Computed values

SevenNet-0 (machine-learned potential) run on IrCu2 (P-3m1), Co substituting for Cu, 1 in 18 finished: substitution energy E_sub = 0.40 eV
SOGGA run on Nb4Ir3Rh (Pmmm), V_Ir^{0} center (next to 2 Ir, 8 Nb and 2 Rh), cell size N_atoms = 32 finished: density of states within about 0.4 eV of the Fermi energy = 0.855 states/eV per atom
PBEsol+DMFT run on Hf6PdSb (Pm-3) finished: computed energy gap = 0.00 eV
r²SCAN run on RbCuTe3 (C2/c), (001)-oriented surface, 3.8 Å thick finished: avg. NN distance r_NN = 2.700 Å, vertical distance between the film's topmost and bottommost nuclei = 2.651 Å, minimum atomic pair distance r_min = 2.486 Å
r²SCAN run on Co5Ni2, (001) film, about 11 Å thick ({210} on the underlying cubic axes), with Ru for the outermost Co finished: density of states within about 0.2 eV of the Fermi energy = 0.814 states/eV per atom, spin polarization near the Fermi level = -66.23 %, maximum atom-resolved spin moment = 2.024 μB
r²SCAN run on Sr2Pd5P2 (P4/mmm) finished: a = 4.263 Å, cell parameter along the c axis = 8.880 Å
r²SCAN run on TaVO5 (Pnma), Hf substituting for V, 1 in 4 finished: a = 12.04 Å, length of lattice vector b = 5.605 Å, cell parameter along the c axis = 7.041 Å, mean distance between the dopant and its 4 nearest neighbours = 1.917 Å, ΔV_atom/V_atom = 3.149 %
r²SCAN run on LaY2Ni4Zn2 (C2/m) finished: a = 9.740 Å, length of lattice vector b = 4.148 Å, cell parameter along the c axis = 8.137 Å
PBEsol run on Zn3In2Ge3N8 (Cmm2), V_In^{0} center (site 2 of 2), cell size N_atoms = 32 finished: density of states within about 0.4 eV of the Fermi energy = 0.250 states/eV per atom
PBEsol+D3(BJ) run on Sb6Se4Te5 (C2/m), freestanding sheet, 2-layer stack finished: conduction band minimum below the vacuum level = 4.76 eV
PBEsol run on HfZr2Ru3 (P-3m1), (10-10)-oriented surface, 11.8 Å thick finished: work function = 3.54 eV
PET-OMat-S (machine-learned potential) run on Ta11Mo5 (Pm), V_Ta^{0} center (site 5 of 8), 32-atom supercell, Ta-rich conditions finished: ΔE_f = 2.93 eV
HSE06+D3(BJ) run on Pt3TeSSe4 (P3m1), Bi_Se center (site 4 of 4), 1 out of 16 finished: density of states within about 0.4 eV of the Fermi energy = 0.170 states/eV per atom
r²SCAN run on PdZn5 (Amm2), (010)-oriented surface, 5.6 Å thick finished: work function = 4.38 eV
PET-OMat-S (machine-learned potential) run on V2RhC (P6_3/mmc) finished: lowest optical-branch frequency at the BZ center (negative for an imaginary mode) = 69.67 cm-1
BLYP run on SrNbIr2Al (I-4m2), neutral Nb interstitial, 25-atom cell finished: density of states within about 0.4 eV of the Fermi energy = 0.699 states/eV per atom
MACE-MPA-0 (machine-learned potential) run on Ti2Pt9Ge (P4/mmm), neutral Pt vacancy (site 3 of 4), 24-atom cell, from the pure elements finished: ΔE_f = 2.02 eV
LDA run on Hf3Ti4C2N5 (R3m), O_N center (site 2 of 5), doped with 20% oxygen (remark: doubtful: the average over energy may be far from the value at the Fermi level itself, and can even change the other way) finished: density of states within about 0.4 eV of the Fermi energy = 0.366 states/eV per atom
PBEsol run on ordered ZnSe0.125Te0.875 (Pmm2) (remark: doubtful) finished: k at 589 nm = 0.258, k at 193 nm = 2.517
PET-OMat-S (machine-learned potential) run on Ir5Co3 (Cmmm), Al_Co center (next to 4 Co and 8 Ir), 1 out of 12 finished: substitution energy E_sub = -1.48 eV
HSE06 run on YPd2Si2, slab cut parallel to the (100) plane, approximately 8 Å thick, with Au on the outermost Pd sites finished: computed energy gap = 0.00 eV
r²SCAN-L run on Ag13In3 (Amm2), Hg_In center (next to 11 Ag and 1 In), 1 out of 6 (remark: doubtful) finished: density of states within about 0.4 eV of the Fermi energy = 0.261 states/eV per atom
r²SCAN run on ordered LaNi2Ge0.5Si1.5 (P-4m2), La_Ni^{0} center (site 2 of 3), cell size N_atoms = 30 finished: avg. 1NN radial relaxation around the defect (+ outward, − inward) = 0.396 Å, largest host-atom relaxation distance = 0.407 Å
LDA run on ordered Hf0.5Zr0.5N (Pmmn) finished: density of states within about 0.2 eV of the Fermi energy = 0.272 states/eV per atom